Formula, Symmetry, Functional, Cell volume per atom [Å3/atom]
BaPtAsO6, P312, r²SCAN, 14.5